Simulation summary

According to PET-OMAD-S (machine-learned potential), rock-salt SnP (Fm-3m) has a modulus of rigidity (Hill average) of 43.33 GPa, a Hill Young's modulus EH of 109.7 GPa, a second-order elastic constant C11 of 175.2 GPa, a second-order elastic constant C12 of 29.45 GPa, a second-order elastic constant C44 of 30.16 GPa and a Poisson's ratio from the Hill-averaged bulk and shear moduli of 0.266.
At the hybrid DFT (HSE06) level, Ti4ZnPd (Cmmm, no. 65) shows a modulus of rigidity (Hill average) of 64.53 GPa, a Hill Young's modulus EH of 167.3 GPa, a Poisson's ratio from the Hill-averaged bulk and shear moduli of 0.296, a longitudinal wave velocity of the polycrystalline aggregate of 5.972 km s⁻¹, a transverse acoustic velocity vT in polycrystalline form of 3.212 km s⁻¹ and a Debye temperature derived from elastic moduli of 423.1 K.